DFT results

Compound	Space group	System	Method	Result
Cu4Al	P213	electrons	HSE06 + SOC	Seebeck coefficient S at T = 300 K and doping concentration 1e+18 cm⁻³ 1 μV/K; Seebeck coefficient S at T = 300 K and doping concentration 1e+19 cm⁻³ 1 μV/K; Seebeck coefficient S at T = 300 K and doping concentration 1e+20 cm⁻³ 1 μV/K; Seebeck coefficient S at T = 300 K and doping concentration 1e+21 cm⁻³ 1 μV/K
Sr4AsNTe	Cmcm	-	HSE06 + SOC	σ_aa/τ at zero doping and T = 600 K 8.4e-05 ×10¹⁸ per Ω m s; σ_aa/τ at zero doping and T = 900 K 0.0063 ×10¹⁸ per Ω m s; undoped conductivity σ along lattice vector b divided by scattering time τ at 600 K 2.5e-05 ×10¹⁸ per Ω m s; undoped conductivity σ along lattice vector b divided by scattering time τ at 900 K 0.0018 ×10¹⁸ per Ω m s; intrinsic σ/τ along c at 600 K 8.3e-05 ×10¹⁸ per Ω m s; intrinsic σ/τ along c at 900 K 0.0063 ×10¹⁸ per Ω m s
zinc indium gallium oxide ZnInGaO4	R3m	O 1s core level, reference: IrO2, in space group 136	r2SCAN	electron binding energy with the valence band edge E_v taken as zero 528.64 eV; core-level binding energy shift -1.36 eV; initial-state contribution to the binding energy shift -2.89 eV; final-state contribution to the core-level shift 1.54 eV
Ti5Ga3 intermetallic	P6_3/mcm	-	r2SCAN	phonon cutoff frequency 319 cm-1; average phonon frequency ⟨ω⟩ 197 cm-1; Debye temperature from the first moment of the phonon density of states 377 K; largest gap in the vibrational density of states (VDOS) 0 cm-1; vibrational energy at 0 K 36.6 meV/atom; gravimetric heat capacity at constant volume (298 K) 0.410 J/(g K)
Rb2Hf3OF12	R-3m	at 300 K	r2SCAN	lattice contribution to the thermal conductivity along a within one grain of size 100 nm 1.3 W/(m·K); b-axis lattice thermal conductivity of a single 100 nm grain 1.3 W/(m·K); single-grain lattice thermal conductivity κ_l (c axis, 100 nm grain) 0.59 W/(m·K)
aluminum vanadium molybdenum oxide AlVMoO6	P4_2nm	-	r²SCAN+U and HSE06	band center of the strongest IR absorption 220 cm-1; maximum IR mode intensity 4745 km/mol; sum of IR intensities 17462 km/mol; highest polar longitudinal optical phonon frequency 864 cm-1
EuPS3	P2_1/c	-	r2SCAN	gravimetric heat capacity at constant volume (298 K) 0.387 J/(g K)
magnesium beryllium phosphide MgBe2P2	P-3m1	-	r2SCAN	convex hull distance ΔE_hull 0.0 meV/atom; cohesive energy 3.79 eV atom⁻¹; D_calc 2.43 g/cm³